crystal & symmetry & system & theory & result \\
\hline
SnSSe & C2/m & sheet, 2 layers & DFT-PBEsol & ionization energy 6.1 eV \\
aluminium orthophosphate & P2_1, #4 & (001) surface, 9.0 Å thin film & DFT-HSE06 & electron affinity 3.6 eV \\